Simulation summary

Compound	Case	Theory	Remark	Energy relative to AbbA BccB stacking at -2 V/nm [meV per unit cell]	Energy relative to AbbA BccB stacking at -1 V/nm [meV per unit cell]	Energy relative to AbbA BccB stacking at -0.4 V/nm [meV per unit cell]	Energy relative to AbbA BccB stacking at 0 V/nm [meV per unit cell]	Energy relative to AbbA BccB stacking at 0.4 V/nm [meV per unit cell]	Energy relative to AbbA BccB stacking at 1 V/nm [meV per unit cell]
a parallel bilayer of InSe midway between AbbA BccB and AbbA CaaC stacking	sites lettered from the bottom, anions in capitals, in an applied vertical field D/ε0, positive upward, atoms held fixed	r²SCAN+rVV10	not checked against measurements	18.78	18.83	18.84	18.84	18.83	18.81